Computed values

| Formula | Symmetry | Case | Method | Ionization energy (HSE06) [eV] | Electron affinity χ calculated with HSE06 [eV] |
|---|---|---|---|---|---|
| Ti3MgSr2O9(001) | P4/mmm | atoms: as cut, against: GaAs | HSE06, as a correction to r2SCAN+rVV10 | 5.23 | 1.85 |